First-principles data

BeMgGe2As4 (I-4), using the MgBeSn2As4 cell parameters by HSE06 hybrid DFT -> calculated Eg^dir 0.928 eV